Compound	Symmetry	Theory	Remark	Formation enthalpy [eV/atom]
HgSnAs	C2	SCAN	doubtful: it includes the strain energy of another functional's geometry	0.09
tetragonal Hf4Ru3Zn	P4/mmm, tetragonal	mBEEF	doubtful: it includes the strain energy of another functional's geometry	-0.73